We ran revPBE on Ta3Ti (010) (Cmmm) (t_film = 9.3 Å) (remark: doubtful: it includes the strain energy of another functional's geometry) and found that its surface formation energy is 2.13 J m-2. When a sheet of HfZr2TiS8 is calculated with HSE06, the IP is 6.86 eV.